Calculated properties

crystal, space group, system, theory, result
Pb2Cr3As2O2, I-4m2, -1% biaxial strain in the (001) plane, TM, mean density of states in a window of roughly ±0.2 eV centred on EF 0.562 states/eV per atom; spin polarization near the Fermi level 55.61 %; largest atomic spin magnetic moment 3.124 μB
elemental nitrogen, "C2/c, monoclinic", at 6 GPa, HSE06+D3, effective mass of electrons 1.31 m_0